Compound & Space group & System & Functional & Average volume per atom [Å³ per atom] \\
\hline
Cs4Au2AsP & Amm2 & -1.6% uniaxial strain along [100] & GGA-PBEsol & 34.2 \\